Calculated properties

silver mercury sulfide AgHgS in #12, (112) facet by r²SCAN (remark: perhaps lowered by a distortion) => surface energy 0.29 J/m2
cadmium aluminum telluride Cd5Al2Te8 in #119, (100) facet by r²SCAN => surface energy 0.27 J/m2
CaLaMnNbO6 in #7, (111) facet by r2SCAN+U => surface energy 1.19 J/m2
ScNi2Ge in P63/mmc, (0001) surface, no spin by r²SCAN => surface energy 1.68 J/m2
Ga3SiCN3 in #6, (010) facet by r²SCAN => surface energy 2.21 J/m2
Ca3SnSe4 in P4/mmm, (110) surface by r²SCAN => surface energy 0.35 J/m2
chalcopyrite CuAlSe2 in I-42d, (110) surface by r²SCAN => surface energy 0.47 J/m2
lithium trititanate in #11, (10-1) facet by r²SCAN => surface energy 0.81 J/m2